Simulation summary

| formula | space group | case | theory | remark | result |
|---|---|---|---|---|---|
| purple plague | Fm3̄m | vacancy-assisted Co migration, replacing aluminum, with an aluminum-site vacancy as its partner | r2SCAN meta-GGA | - | Bader charge of Co in the lowest-energy configuration -0.48 e; m_Co, lowest-energy state 1.38 μB; relaxation volume in the lowest-energy state -6.1 Å³; shortest Co-Al distance in the lowest-energy state 2.60 Å; shortest Co-Au distance in the lowest-energy state 2.98 Å |
| added oxygen atom in amorphous Ti₄₇N₃₃O₂₀ | - | highest transition state along the easiest infinite diffusion path in a single cell, Ti neighbor distances 1.79/2.11/2.13 Å | r2SCAN meta-GGA | a learned potential made the glass | Bader charge on O -1.19 e; approximate partial volume of O 10.9 Å³; maximum host-atom displacement (N atom) 1.06 Å |
| O at an interstitial site near the interface between (11̄00)-oriented 4H-SiC and its SiO₂ overlayer | - | interface 2, 0.1 Å into a-SiO₂, charge +2: bonded to 1 C + 2 Si, charge -2: bonded to 2 Si | HSE06 hybrid DFT | one site in one model; its rebonding leaves an atom further out short of a bond; its depth differs with its charge; this method missed its lab check | C1̄3 Fermi-contact coupling constant of the atom with the highest spin density, charge state -1 62.4 MHz |
| amorphous In-Ga mixed oxide with a molar In-to-Ga ratio of 2:1 | - | In atom (bonded to 6 O at 2.06 to 2.37 Å) (the lower in coupling of 2 such), melt-quench model no. 4, without defects | HSE06 on r²SCAN geometries | such values missed their lab check, which had only other elements; a learned potential made the glass | C_Q(¹¹⁵In) -194 MHz |
| gaseous TeOF2 | - | name: difluorooxotellurium | G0W0@ωB97X-D3(BJ)//ωB97X-D3(BJ) | - | vertical ionization energy from occupied level 1 (counted from the HOMO, degenerate levels as one) 11.6 eV |
| disilicon dinitride oxide | Cmc2₁ | B-O pair (B_Si–O_N), charge +1, spin 1/2, about C1 symmetry, nucleus: B with 1 O at 1.35 Å and 2 N at 1.44 to 1.55 Å, part of the defect, 1.55 Å from the atom with the most spin | PBEsol on HSE06 geometries | - | ¹¹B isotropic HFCC -11.6 MHz; ¹¹B anisotropic hyperfine constant b (A∥ = a + 2b) 1.62 MHz; ¹¹B quadrupolar coupling constant C_Q 3.30 MHz; site spin magnetisation (Voronoi-cell integration) -0.004 electrons |
| monoclinic hafnium oxide | - | Ti-H pair (Ti_Hf–Hᵢ), charge 0, C1 symmetry, atom: the defect's H, with 1 O and 1 Ti as neighbours | r2SCAN meta-GGA | - | O–H–Ti bond angle 73 degrees; H···A distance (A = nearest acceptor faced by O–H, here O) 1.8 Å; oxygen–oxygen distance from the donor to the closest acceptor that its O–H bond points towards 2.58 Å; O-H···O angle to the nearest acceptor that the O-H bond points toward 134 degrees |
| gas-phase formation of GaH₂(C₂H₅) and C₂H₆ from GaH(C₂H₅)₂ and H₂ by protonolysis | - | - | ωB97M-V//ωB97X-D3(BJ) | - | ΔH_r(T = 298 K) -31.1 kJ mol⁻¹; reaction Gibbs free energy (T = 100 °C, p = 1 bar) -42.3 kJ mol⁻¹; reaction Gibbs free energy (T = 200 °C, p = 1 bar) -45.4 kJ mol⁻¹; reaction Gibbs free energy (T = 300 °C, p = 1 bar) -48.3 kJ mol⁻¹; reaction Gibbs free energy (T = 400 °C, p = 1 bar) -51.0 kJ mol⁻¹ |
| the aqueous cleavage of the Si-O bond of Si(OH)2F-OSi(OH)3 (a cluster model of SiO2) by acid hydrolysis with H3O⁺ | - | 1 further explicit water, etchant at 1 mol/L, associative path | ωB97M-V/SMD//B3LYP-D4 | this method missed its lab check; no saddle was found, so a constrained structure stands in for it; with so few waters the separated reactants lie too high, so the etchant seems too reactive | electronic energy of the fourth transition state (Si–O bond breaking) with respect to the isolated reactants 21.4 kJ mol⁻¹ |
| InGaZnO4 | P2/m | Rh on Ga's site, Ga and Zn ordered in rows, charge -1, spin 1/2, about Cs symmetry, nucleus: Zn with 4 O at 1.95 to 1.99 Å, 3.14 Å from the atom with the most spin, mean of 2 alike | PBEsol on HSE06 geometries | the isotropic part lacks core polarization | ⁶⁷Zn Fermi contact parameter a -3.30 MHz; ⁶⁷Zn dipolar hyperfine coupling T (A∥ = a_iso + 2T) -1.04 MHz |
| amorphous In-Ga-Zn oxide (In:Ga:Zn = 1:4:1) | - | In atom (neighbours O at 2.04, 2.06, 2.17, 2.22 and 2.57 Å; nearest metal Ga at 3.23 Å; 4.25 Å from the defect) at an O vacancy holding one H (charge 0; as H on metal; the missing O was bonded to 1 In, 1 Ga and 1 Zn; nearest metals In at 1.9 Å, Ga at 1.9 Å, Zn at 2.3 Å, Ga at 3.5 Å and Ga at 3.7 Å) | HSE06 on r²SCAN geometries | a learned potential made the glass; it may ionize in a larger cell; this form is never the stable one in HSE06 | l = 0 component of the spin population in the atom's PAW augmentation sphere 0.029 electrons; p-electron spin moment of the atom within its PAW sphere 0.003 electrons; d-orbital spin population in the atom's PAW sphere 0.000 electrons |
| c-indium oxide | - | Ir atom occupying an In lattice site (Ir_In), charge +3, spin 3/2, on the In site with 6 O at a mean 2.18 Å, about S6 symmetry, nucleus: In with 6 O at 2.09 to 2.38 Å, 3.4 Å from the atom with the most spin, mean of 6 alike | HSE06 hybrid DFT | the isotropic part lacks core polarization | ¹¹⁵In hyperfine A-tensor eigenvalue with the smallest absolute value 2.75 MHz; intermediate-magnitude principal value of the ¹¹⁵In hyperfine tensor -4.99 MHz; largest-magnitude principal component of the indium-115 hyperfine interaction -6.43 MHz |
| copper dialuminide | I4/mcm | C16, [001](110) shear, all other σ_ij = 0 | r2SCAN meta-GGA | - | shear modulus G at small strain 39 GPa |
| β-Si₃N₄(0001) functionalized with NH₂ at 6.0/nm² and NH at 6.0/nm² | - | band of the rock of NH2 bonded to Si (the higher in wavenumber of 2 such; 3 modes per cell) at the reacting site after the step N-H* + HfI4 → N-HfI3* + HI, simulation cell of 1.5 nm² | DFT (PBEsol) | such values missed their lab check in r2SCAN+rVV10; the product may have lower forms | intensity-weighted band centre (harmonic) 863 cm-1 |
| α-cristobalite SiO2(101) with 4.9 single silanols per nm² | - | band of the O-H stretch of OH bonded to Ru and Si (one mode per cell) at the reacting site before the step O-Ru(C5H5)* + HCOOH → O-Ru(O2CH)* + CpH (earlier: RuCp2 binds at O-H and loses Cp as CpH), 1.6 nm² cell | DFT (PBEsol) | - | bond length averaged over the stretching bonds 0.973 Å |
| 4H-silicon carbide | - | Mg-C pair (Mg_Si–Cᵢ), at the k site of the Si sublattice, magnetization 1 μB (charge state +1) and 0 μB (charge state 0), metastable geometry in charge state 0 | HISS | it has rearranged away from the named sites; such barriers missed their lab check, and real ones can be far lower | classical electron capture barrier at charge +1 from the configuration coordinate diagram 2.12 eV; non-radiative electron-capture barrier by Marcus theory, starting from charge state +1 0.64 eV; ΔE_b for hole capture, q = 0 (classical, from potential energy curves along the configuration coordinate) 0.15 eV; activation barrier for capture of a hole at charge 0, Marcus model 0.17 eV |
| rutile TiO2 | P42/mnm | Mg on Ti's site next to interstitial H, charge 0, spin 1/2, about C1 symmetry, nucleus: O with 3 Ti at 1.95 to 1.97 Å, 2.73 Å from the atom with the most spin | r²SCAN on HSE06 geometries | this charge is never the stable one; in a test radical the isotropic part was over 25% off the all-electron value | isotropic hyperfine interaction with the oxygen-17 nucleus -8.81 MHz; anisotropic ¹⁷O hyperfine coupling constant b (A∥ = a + 2b) -6.44 MHz |
| molybdenum | Im3̄m | F-N complex (off-center substitutional F at the Mo site, interstitial N), 108-site supercell, F–N distance 2.76 Å, 2 shared host neighbors, F coordinated by 5 Mo and N by 4 Mo | r2SCAN meta-GGA | - | closest N-Mo contact 1.92 Å |
| wz-GaN with a cation-site Gd concentration of 33.3% | - | (0001) layer under equibiaxial strain of -3%, one Ga₃₂Gd₁₆N₄₈ special quasi-random cell, domain-wall-free polarity inversion through the h-BN-like layered structure | DFT-LDA | not checked against measurements | barrier height for polarization switching 430.7 meV per formula unit; energy of the polarization-reversed state with respect to the starting state, for a fixed dopant arrangement 4.7 meV per formula unit |
| rhodium silicide | Pnma | C interstitial (Cᵢ), preferred site, C from CH₄ with H₂ evolution | RPBE on rescaled r²SCAN geometries | not checked against measurements | heat of solution without zero-point correction 4.54 eV; zero-point-corrected dissolution energy (zero-point term from r²SCAN) 4.00 eV |
| amorphous In-Zn mixed oxide with a molar In-to-Zn ratio of 1:5 | - | Zn atom (neighbours O at 1.96, 1.96, 2.02 and 2.04 Å; nearest metal Zn at 3.10 Å; 2.66 Å from the defect) at interstitial H (charge +1; as a hydroxyl; nearest metals Zn at 2.4 Å, Zn at 2.4 Å, Zn at 2.5 Å, Zn at 2.6 Å and Zn at 2.7 Å) | LAK ΔSCF on r²SCAN geometries | not checked against measurements; a learned potential made the glass; includes a lasting rearrangement of the glass; without the cell's charged background, about 0.2 eV higher per unit of positive charge | ΔE_B(Zn 2p) with respect to the pristine-film Zn average -0.37 eV |
| intermediate 1 in the cleavage of the Si-Si bond of Si(SiH₃)F₂-SiH₃, a cluster model of silicon, by HF₂⁻ in water | - | 6 further explicit waters, etchant at 1 mol/L, associative path; at this point: adduct | ωB97M-V/SMD//B3LYP-D4 | - | Wiberg bond index of the Si–Si bond to the leaving group 0.92; central Si atomic charge (IAO) 1.20 e; IAO partial charge of the leaving silicon atom 0.32 e |
| tetragonal germanium dioxide | - | Ir atom occupying a Ge lattice site (Ir_Ge), total magnetization (μB): 2 for q = +1, 1 for q = 0 | HISS | such values missed their lab check | energy released on relaxing charge state +1 from the equilibrium geometry of charge state 0 to its own 0.80 eV; Huang–Rhys factor for lattice relaxation after the charge-state change 0 → +1, evaluated in charge state +1 10; ħΩ (charge +1, +1/0 configuration coordinate) 72 meV; energy released on relaxing charge state 0 from the equilibrium geometry of charge state +1 to its own 0.80 eV; Huang–Rhys factor for lattice relaxation after the charge-state change +1 → 0, evaluated in charge state 0 10; ħΩ (charge 0, +1/0 configuration coordinate) 72 meV |
| HZO | Pc | Al atom occupying a Zr lattice site (Al_Zr), total magnetization (μB): 1 for q = 0, 0 for q = -1 | r2SCAN meta-GGA | the same atoms are lower as another defect; such values missed their lab check | ħΩ (charge 0, 0/-1 configuration coordinate) 28 meV; energy released on relaxing charge state -1 from the equilibrium geometry of charge state 0 to its own 1.32 eV; Huang–Rhys factor for lattice relaxation after the charge-state change 0 → -1, evaluated in charge state -1 32; ħΩ (charge -1, 0/-1 configuration coordinate) 36 meV; emission FWHM at 0 K for electron capture in charge state 0 0.58 eV |
| reaction Ir(C2H4)2(acac)(g) → Ir(s) + C2H4(g) + 5/2 C2H2(g) + 2 CO(g) + 3 H2(g) | - | acac: acetylacetonate | CCSD(T) with measured sublimation enthalpies | - | ΔH_298K for the reaction 6.79 eV |
| rutile TiO₂ with 1 Mg_Ti and 1 V_O per 8-f.u. cell | - | lowest-energy configuration found, (110) film coherently strained to MoO₂, space group P1 | DFT (PBEsol) | not checked against measurements; for one orientation of the dopants; the film keeps a shear from its dopants' order | in-plane strain ε_∥ applied via the basal lattice parameter (> 0 for tension) 5.12 %; in-plane film strain due to the mismatch in c (positive if tensile) -6.73 % |
| gas-phase dissociation TeMe(OSiMe3)⁻ → Te(OSiMe3)⁻ + CH3 | - | - | ωB97M-V//ωB97X-D3(BJ) | not checked against measurements | D(0 K) 1.08 eV |
| gas-phase ligand exchange Co(tmeda)Cl2 + Al(CH3)3 → Co(tmeda)(CH3)Cl + Al(CH3)2Cl | - | tmeda: tetramethylethylenediamine | ωB97X-D3(BJ) | - | Co–Cl bond distance (reacting bond, first reactant) 2.21 Å; BO_Mayer(Co–Cl) of the reacting bond in reactant 1 0.85; Hirshfeld charge of Co in the first reactant 0.26 e; d(Al–C) of the reacting bond in the second reactant 1.96 Å; Mayer's bond order for the reacting aluminum-carbon bond in the second-listed reactant 1.05; Hirshfeld charge at the Al center of the second reactant 0.59 e |
| titanium trialuminide | I4/mmm | antisite–interstitial pair (Ti_Al + Al_i), most stable of the geometries considered, tetragonal D0_22 (tI8) lattice | r²SCAN + dilute-defect thermodynamics | not checked against measurements; uses lower magnetic states in which it wasn't relaxed | apparent activation energy of defect formation at 300 °C in the perfectly stoichiometric compound 3.57 eV; effective formation energy at 300 °C with 0.2 at.% excess Al 4.57 eV; effective formation energy at 300 °C with 0.2 at.% excess Ti 2.57 eV |
| the gas-phase dissociative ionization e⁻ + Pd(NH2)(acac) → Pd(NH2)⁺ + acac + 2 e⁻ | - | acac: acetylacetonato | B2GP-PLYP-D3(BJ)//ωB97X-D3(BJ) | not checked against measurements | reaction threshold energy from thermochemistry at 0 K 10.90 eV |
| otherwise clean InP(111)A-2×2 | - | reaction AsH3(g) + Cl* → AsH2* + HCl(g) (exchange with a surface group; the molecule's H atom bonds to the surface group's Cl atom, and the rest of the molecule stays on the surface) at a surface In atom, a neighbouring P bears H, 1.80 nm² cell | rev-vdW-DF2//r²SCAN+rVV10 | not checked against measurements; the barrier may be largely the molecule's release from another site; the saddle may be that of another motion | activation barrier relative to the adsorbed state 1.01 eV; transition state energy with respect to the isolated reactants 0.56 eV; reverse barrier from the adsorbed products 0.09 eV; E_a,overall incl. desorption (largest energy increase from any state to a later one) 1.32 eV |
| amorphous Ga-Zn mixed oxide with a molar Ga-to-Zn ratio of 1:2 | - | O atom (bonded to 1 Ga and 3 Zn; 3.09 Å from the defect) at interstitial H (charge -1; as H on metal; nearest metals Zn at 1.6 Å, Zn at 1.6 Å, Ga at 3.0 Å, Zn at 3.5 Å and Zn at 3.6 Å) | HSE06 on r²SCAN geometries | such values missed their lab check; a learned potential made the glass; usually not the lowest form at this charge; includes a lasting rearrangement of the glass | C_Q(¹⁷O) -2.72 MHz |